## bare (0001)-oriented slab of hexagonal La₂O₃, C atom (in C4F3; bonded to F and C, and to O of the surface; C-F 1.33 Å, C-C 1.46 Å, C-surface O 1.21 Å) of reacted hexafluorobutadiene (split into 3 × F (on La) and C4F3 (on La and O)), coverage 0.83 per nm²
HSE06 ΔSCF on r2SCAN+rVV10 geometries results
remark: not checked against measurements; other products may be lower; a little less sure, as it converged slowly
core-level C 1s binding-energy shift (relative to C bonded to 2 F and C in gaseous C4F6): -1.44 eV

## bare diamond(100), with symmetric dimers (2×1), C atom (bonded to H, N and C, and to C of the surface) of intact adsorbed pyridine, coverage 0.99 per nm²
HSE06 ΔSCF on r2SCAN+rVV10 geometries results
remark: not checked against measurements
core-level C 1s binding-energy shift (relative to C bonded to H, N and C in gaseous pyridine): -0.40 eV

## Ir(111) (clean surface), C atom (in C5H7O2; bonded to 3 H and C; one of 2 alike) of the adsorbed product of the step Cu(acac)2 → Cu(acac)* + acac*, coverage 0.98 per nm²
r2SCAN ΔSCF on r2SCAN+rVV10 geometries results
remark: not checked against measurements; the product may have lower forms
core-level C 1s binding-energy shift (relative to C bonded to 4 H in gaseous CH4, after adding the adsorbate-free surface's work function): -0.46 eV
initial-state part of the C 1s shift (relative to C bonded to 4 H in gaseous CH4, after adding the adsorbate-free surface's work function): 2.37 eV
final-state (screening) part of the C 1s shift (relative to C bonded to 4 H in gaseous CH4, after adding the adsorbate-free surface's work function): -2.83 eV

## pristine monoclinic HfO₂(001), C atom (bonded to 3 H and C, and to Hf of the surface; one of 2 alike) of intact adsorbed ZnEt2, coverage 0.95 per nm²
HSE06 ΔSCF on r2SCAN+rVV10 geometries results
remark: not checked against measurements; the surface is metastable, as it has a lower form
core-level C 1s binding-energy shift (relative to C bonded to 3 H and C in gaseous ZnEt2): 0.26 eV

## hydroxylated monoclinic ZrO₂(-111) surface (4.5 bridging OH/nm²), C atom (bonded to 3 H and N; one of 6 alike) of intact adsorbed SiH(NMe2)3, coverage 0.75 per nm²
PBEsol ΔSCF on r2SCAN+rVV10 geometries results
remark: not checked against measurements; a bond of the surface opens
core-level C 1s binding-energy shift (relative to C bonded to 3 H and N in gaseous SiH(NMe2)3): -0.63 eV

## α-quartz SiO₂(10-10) with 7.6 vicinal ≡Si-OH per nm², C atom (bonded to 3 H and Ga; one of 3 alike) of intact adsorbed GaMe3, coverage 0.76 per nm²
PBEsol ΔSCF on r2SCAN+rVV10 geometries results
remark: not checked against measurements
core-level C 1s binding-energy shift (relative to C bonded to 3 H and Ga in gaseous GaMe3): -0.66 eV

## bare Si(111), with adatoms and rest atoms (2×2), C atom (bonded to 2 C and N) of intact adsorbed aniline, coverage 0.65 per nm²
HSE06 ΔSCF on r2SCAN+rVV10 geometries results
remark: not checked against measurements; the real surface's full reconstruction is left out
core-level C 1s binding-energy shift (relative to C bonded to N and 2 C in gaseous aniline): -1.28 eV

## bare AlN(10-10), C atom (bonded to H and 2 C, and to N of the surface) of intact adsorbed Ru(EtCp)2, coverage 0.59 per nm²
HSE06 ΔSCF on r2SCAN+rVV10 geometries results
remark: not checked against measurements; partly dissociated, with a bond stretched by over 18%
core-level C 1s binding-energy shift (relative to C bonded to H, 2 C and Ru in gaseous Ru(EtCp)2, 1.43, 1.43 and 2.18 Å from its heavy neighbours): 0.87 eV